DFT results

At the v2-sregTM level, Pt3ZnGa2 in P4/mmm shows a computed bandgap energy of 0.0 eV.

At the CAM-B3LYP+SOC level, monoclinic La1 O9 Sc5 in Cm, monoclinic shows a computed min. direct gap of 8.200 eV.